formula & case & method & remark & ¹¹⁵In nuclear quadrupole coupling constant (C_Q) [MHz] & electric field gradient asymmetry parameter \\
\hline
low-density non-crystalline InGaZnO$_{4}$ (mass density 5.53 g/cm³) & In atom (neighbours O at 2.13, 2.17, 2.17, 2.21 and 2.35 Å; nearest metal Zn at 3.06 Å; 2.86 Å from the defect) at interstitial H (charge +1; as a hydroxyl; nearest metals In at 2.6 Å, In at 2.6 Å, In at 2.7 Å, Ga at 2.8 Å and Ga at 2.8 Å) & HSE06 on r2SCAN geometries & such values missed their lab check, which had only other elements; a learned potential made the glass; includes a lasting rearrangement of the glass & 288 & 0.50 \\